First-principles data

one Cu atom on free-standing pristine monolayer 1T-HfS2 (at the transition state for passing through) was studied in r2SCAN+rVV10 (remark: the spin state depends on the k-mesh), where its site-projected moment of Cu (Hirshfeld scheme) equals 0.01 μ_B and its M_tot equals 1 μ_B.